DFT results

PBEsol gives Hf₂TiTaO₈ (C2/m) a cell volume per atom of 11.8 Å³ per atom.
r2SCAN predicts that Ti₂FeIr₂PdZnGa (I2₁2₁2₁) (-1.2% [100] uniaxial strain) has a calculated electronic band gap of 0.00 eV.
Measurements on unstrained SiC (hexagonal, c = 1.5117 nm, P63mc) find a band gap of 2.86 eV (300 K). GFN1-xTB (tight binding) predicts that 27H-SiC (+0.5% [112̄0] uniaxial strain) has a calculated electronic band gap of 2.24 eV.
WC gives Co6PtPd (Fm-3m) a density of states N(E) averaged over approximately EF ± 0.2 eV of 1.143 states/eV per atom, a spin polarization near EF of -72.94 % and a highest spin moment of any atom of 1.736 Bohr magnetons.
HSE06+D3 gives C4Br2F6Te (C2/c) a unit-cell parameter a of 9.507 Å, a b-axis lattice constant of 11.92 Å, a unit cell dimension c of 9.230 Å, a density ρ of 2.977 g/cm^3, a mean nearest-neighbour distance of 1.586 Å and an interaxial angle β in the conventional cell of 106.5 °.
r2SCAN predicts that VNi (R-3m) has a cell volume per atom of 11.8 Å³ per atom.
r2SCAN gives Sc₄NiPt₂Au (R3̄m) a density of states N(E) averaged over approximately EF ± 0.2 eV of 0.592 states/eV per atom.
r2SCAN+rVV10 predicts that Pb2SeTe (Pmn21) has a cell volume per atom of 31.9 Å³ per atom.
r2SCAN predicts that La₈IrRuZn₆ (Cmmm) has a cell volume per atom of 25.3 Å³ per atom.
PET-MAD-S 1.6 (machine-learned potential) gives PtPdSb₄ (P4/mmm) a cell volume per atom of 24.2 Å³ per atom.
LDA gives MnFeCoPd (I4̄m2) (remark: not the ground state; doubtful: it includes the strain energy of another functional's geometry) a ΔEf of 0.16 eV atom⁻¹.
PET-OMAD-S (machine-learned potential) gives ordered Al₀.₂₅In₀.₇₅P₀.₂₅Sb₀.₆₂₅As₀.₁₂₅ (Cm) a wavenumber of the lowest-lying optical phonon at the Brillouin zone centre (negative if imaginary) of 32.50 cm^-1.